Cu_Na in Cs2NaAlCl6 in Fm-3m (1 out of 4) was studied in DFT (PBEsol), where its lattice constant a equals 10.22 angstrom, its average of the 6 shortest interatomic distances from the doping site equals 2.908 angstrom and its atomic volume change ΔΩ/Ω0 equals 0.601 %.
Zn_In in MgCdIn4S8 in F-43m (12.5% Zn doping) was studied in DFT (r2SCAN), where its lattice constant a equals 10.81 angstrom, its average of the 6 shortest interatomic distances from the doping site equals 2.538 angstrom and its atomic volume change ΔΩ/Ω0 equals -1.549 %.
Within DFT (r2SCAN), vacancy-ordered double perovskite K2TiCl6 in Fm-3m is found to have a lattice constant a of 9.793 angstrom, a density ρ of 2.396 g cm⁻³, an average nearest-neighbor distance of 2.594 angstrom and an average nearest-neighbor distance around K (CN = 12) of 3.464 angstrom. Measurements on it find a = 9.78 Å (cubic) and a density of 2.4 g/cm³ (298 K).
Within DFT (PBE), Bi_Te (4-fold site) in CsCaYTe3 in Cmcm (1 out of 18) is found to have a lattice constant a of 4.734 angstrom, a lattice constant b of 17.57 angstrom, a c lattice constant of 12.27 angstrom, an average of the 4 shortest interatomic distances from the doping site of 3.238 angstrom and an atomic volume change ΔΩ/Ω0 of 0.358 %.
Al4As3Sb in Cm (under +1.2% of biaxial strain in the (10-10) plane (on the ordered crystal's own axes)) was studied in DFT (PBEsol), where its lattice constant a equals 7.050 angstrom, its lattice constant b equals 4.149 angstrom and its c lattice constant equals 13.78 angstrom.
Within DFT (PBEsol), Pb substituting for In (site 1 of 2) in InGa2N3 in Cm (1 in 4) is found to have a lattice constant a of 17.24 angstrom, a lattice constant b of 3.301 angstrom, a c lattice constant of 5.767 angstrom, an average of the 4 shortest interatomic distances from the doping site of 2.228 angstrom and an atomic volume change ΔΩ/Ω0 of 2.050 %.
zinc-blende InP in F-43m was studied in DFT (PBE), where its lattice constant a equals 5.946 angstrom, its density ρ equals 4.606 g cm⁻³, its average nearest-neighbor distance equals 2.575 angstrom and its average nearest-neighbor distance around In (CN = 4) equals 2.575 angstrom. As measured, it has a = 5.869 Å (zincblende, table headed low temperature) and a density of 4810 kg/m³ (zincblende, 298 K).
S_P in zinc-blende BP in F-43m (1 out of 27) was studied in DFT (PBEsol), where its lattice constant a equals 4.518 angstrom, its average of the 4 shortest interatomic distances from the doping site equals 1.975 angstrom and its atomic volume change ΔΩ/Ω0 equals -0.146 %.